Simulation summary

Ca2Hf2SnCl5 (space group Immm) was studied in DFT (PBE), where its volume equals 24.9 Å^3/atom.

Within DFT (r2SCAN), cubic MgSc₂Se₄ (space group Fd3̄m) (on the lattice of MgSc2S4) is found to have a hole effective mass mh* harmonically averaged over directions of 0.405 m0.